DFT results

## clean Mo(110) surface, surface Mo atom (bonded to 10 Mo, and to O and C of the adsorbate; 0.1 Å above the adsorbate-free surface's top heavy atom) beside the adsorbed product of the step Cu(acac)2 → Cu(acac)* + acac*, adsorbate coverage of 0.89 per nm²
RPBE ΔSCF on r²SCAN+rVV10 geometries results
remark: its lab check passed, but had no case like this; the product may have lower forms
Mo 3d5/2 XPS peak position on a Fermi-referenced binding-energy scale calibrated with one measured line: 227.89 eV
Mo 3d5/2 chemical shift referenced to the substrate's own Mo 3d5/2 line: -0.01 eV